A neutral missing Cd atom (site 4 of 4) in Cd$_{4}$Hg$_{2}$S$_{3}$Se$_{3}$ (Pmm2, orthorhombic) (24-atom cell, chemical potentials of the pure elements) was studied in r2SCAN+D3(BJ)-ATM, where its ΔE$_{f}$ equals 4.25 eV.

Within DFT (r2SCAN), neutral Ge on the Co site (next to 1 Co, 6 Ge and 4 Ni) in Co$_{5}$Ge$_{4}$Ni$_{2}$ (P3m1, trigonal) (33-atom cell, chemical potentials of the pure elements) is found to have a ΔE$_{f}$ of 0.26 eV.

Neutral Al on the Sr site in AlN$_{3}$SiSr (P2$_{1}$, monoclinic) (48-atom cell, chemical potentials of the pure elements) was studied in DFT (LDA) (remark: doubtful: it includes the strain energy of another functional's geometry), where its ΔE$_{f}$ equals 2.74 eV.

Within PET-OMat-S (machine-learned potential), the neutral Ag self-interstitial in AgC$_{2}$Na (P4/mmm, tetragonal) (32-atom cell, chemical potentials of the pure elements) is found to have a ΔE$_{f}$ of 0.88 eV.

The neutral La self-interstitial in CaLa$_{2}$O$_{6}$Ru (P2$_{1}$/c, monoclinic) (40-atom cell, chemical potentials of the pure elements) was studied in r2SCAN+D3(BJ) (remark: doubtful: it includes the strain energy of another functional's geometry), where its ΔE$_{f}$ equals 2.17 eV.

A neutral Ga vacancy (14-fold site) in ScCoGa3 (Pm-3m) (30-atom cell, from the pure elements) was studied in DFT (r2SCAN), where its ΔE$_{f}$ equals 0.74 eV.

Within DFT-PBEsol, a neutral missing Sc atom in AlInScY (F$\bar{4}$3m, cubic) (32-atom cell, chemical potentials of the pure elements) is found to have a ΔE$_{f}$ of 1.68 eV.

Neutral Cd on the Hg site (site 1 of 3) in ordered Mg$_{0.125}$Cd$_{0.125}$Hg$_{0.75}$S (P$\bar{4}$2m, tetragonal) (32-atom cell, chemical potentials of the pure elements) was studied in r2SCAN+SOC (remark: doubtful: it includes the strain energy of another functional's geometry), where its ΔE$_{f}$ equals -1.13 eV.

Within hybrid DFT (HSE06), a neutral missing Co atom (site 2 of 5) in Co$_{7}$Ni$_{5}$ (Pmm2, orthorhombic) (cobalt-rich, 36 atoms/cell) (remark: doubtful: it includes the strain energy of another functional's geometry) is found to have a ΔE$_{f}$ of 1.58 eV.

Neutral Mo on the Nb site in MoNbW$_{6}$ (P4/mmm, tetragonal) (32-atom cell, chemical potentials of the pure elements) was studied in N12 (remark: doubtful: it includes the strain energy of another functional's geometry), where its ΔE$_{f}$ equals 0.28 eV.

Neutral P on the Ga site (site 1 of 5) in AlGa$_{5}$NP$_{5}$ (Pm, monoclinic) (24-atom cell, chemical potentials of the pure elements) was studied in hybrid DFT (HSE06) (remark: doubtful: it includes the strain energy of another functional's geometry), where its ΔE$_{f}$ equals 2.91 eV.

Within WC, a neutral missing Sn atom in Ge$_{5}$Sn (P$\bar{3}$m1, trigonal) (germanium-rich, 36 atoms/cell) (remark: doubtful: it includes the strain energy of another functional's geometry) is found to have a ΔE$_{f}$ of 0.21 eV.

Within DFT (r2SCAN), neutral Cu on the Ni site in CoCu$_{2}$Ni (R3m, rhombohedral) (36-atom cell, chemical potentials of the pure elements) (remark: doubtful: it includes the strain energy of another functional's geometry) is found to have a ΔE$_{f}$ of 0.24 eV.

Within hybrid DFT (HSE06), a neutral missing Se atom (site 2 of 2) in ordered SrS$_{0.2}$Se$_{0.8}$ (I4/mmm, tetragonal) (30-atom cell, chemical potentials of the pure elements) (remark: doubtful: it includes the strain energy of another functional's geometry) is found to have a ΔE$_{f}$ of 4.93 eV.

Within SOGGA, neutral H in an interstitial position in ordered Hf$_{0.5}$Zr$_{0.5}$AsS (C2, monoclinic) (30-atom cell, chemical potentials of the pure elements) (remark: doubtful: it includes the strain energy of another functional's geometry) is found to have a ΔE$_{f}$ of 0.43 eV.

Within SevenNet-0+D3(BJ) (machine-learned potential), a neutral missing Te atom (site 1 of 2) in Sb$_{3}$ScSe$_{4}$Te$_{2}$ (P1, triclinic) (30-atom cell, chemical potentials of the pure elements) is found to have a ΔE$_{f}$ of 1.14 eV.

A neutral missing Ga atom in BaGaGeH (P3m1, trigonal) (36-atom cell, chemical potentials of the pure elements) was studied in DFT (r2SCAN), where its ΔE$_{f}$ equals 3.10 eV.

A neutral missing S atom (next to 3 Pt) in IrPt$_{2}$S$_{6}$ (C2/m, monoclinic) (27-atom cell, chemical potentials of the pure elements) was studied in DFT (LDA) (remark: doubtful: it includes the strain energy of another functional's geometry), where its ΔE$_{f}$ equals 1.97 eV.

Within DFT-PBEsol, a neutral Au vacancy (site 3 of 3) in Mg2Sc2Au3Zn (P-4m2) (32-atom cell, from the pure elements) is found to have a ΔE$_{f}$ of 2.13 eV.

Within rev-vdW-DF2, neutral C on the Si site (site 1 of 2) in C$_{3}$MoSi$_{2}$ (P6$_{3}$mc, hexagonal) (48-atom cell, chemical potentials of the pure elements) (remark: doubtful: it includes the strain energy of another functional's geometry) is found to have a ΔE$_{f}$ of 3.63 eV.

A neutral missing O atom in O$_{6}$RhRuSr$_{2}$ (R$\bar{3}$, rhombohedral) (30-atom cell, chemical potentials of the pure elements) was studied in SevenNet-l3i5+D3(BJ) (machine-learned potential), where its ΔE$_{f}$ equals 2.93 eV.

Within hybrid DFT (HSE06), neutral Pt on the Au site in AuBaMg$_{2}$Pt (I4mm, tetragonal) (25-atom cell, chemical potentials of the pure elements) (remark: doubtful: it includes the strain energy of another functional's geometry) is found to have a ΔE$_{f}$ of -0.57 eV.

A neutral missing Ir atom in AlIrLa (Pnma, orthorhombic) (24-atom cell, chemical potentials of the pure elements) was studied in hybrid DFT (HSE06) (remark: doubtful: it includes the strain energy of another functional's geometry), where its ΔE$_{f}$ equals 2.12 eV.

A neutral missing W atom (site 1 of 2) in MoSe$_{8}$TaW$_{2}$ (Cm, monoclinic) (24-atom cell, chemical potentials of the pure elements) was studied in r2SCAN+D3(BJ)-ATM, where its ΔE$_{f}$ equals 4.72 eV.

Within DFT (r2SCAN), neutral Sb on the In site (site 3 of 4) in As$_{2}$In$_{3}$Sb (Pmm2, orthorhombic) (24-atom cell, chemical potentials of the pure elements) (remark: doubtful) is found to have a ΔE$_{f}$ of 1.88 eV.

A neutral missing W atom in Mo$_{2}$TaW (P4/mmm, tetragonal) (32-atom cell, chemical potentials of the pure elements) was studied in OFR2 (remark: doubtful: it includes the strain energy of another functional's geometry), where its ΔE$_{f}$ equals 4.49 eV.

Within DFT-PBEsol, neutral Cr on the Li site in a sheet of Br$_{4}$CrLi (36-atom cell, chemical potentials of the pure elements) is found to have a ΔE$_{f}$ of 2.37 eV.

Within DFT-PBEsol, neutral Cu in an interstitial position in BaO$_{6}$PtRu (P312, trigonal) (27-atom cell, chemical potentials of the pure elements) (remark: doubtful) is found to have a ΔE$_{f}$ of 0.05 eV.

Within DFT-PBEsol, a neutral missing Ni atom (site 2 of 2) in GaNi$_{6}$Ta (P$\bar{6}$m2, hexagonal) (24-atom cell, chemical potentials of the pure elements) is found to have a ΔE$_{f}$ of 1.73 eV.

A neutral Al vacancy in YbAl2 (Fd-3m) (24-atom cell, Yb-rich) was studied in DFT-PBEsol, where its ΔE$_{f}$ equals 1.11 eV.

Within MS-B86bl, neutral Cs on the K site in ordered Cs$_{0.5}$K$_{0.5}$MgSb (P4mm, tetragonal) (24-atom cell, chemical potentials of the pure elements) (remark: doubtful: it includes the strain energy of another functional's geometry) is found to have a ΔE$_{f}$ of 0.08 eV.

A neutral Cd-on-Zn antisite in Mg3CdZn2O6 (C222) (24-atom cell, from the pure elements) was studied in SevenNet-0 (machine-learned potential), where its ΔE$_{f}$ equals 1.10 eV.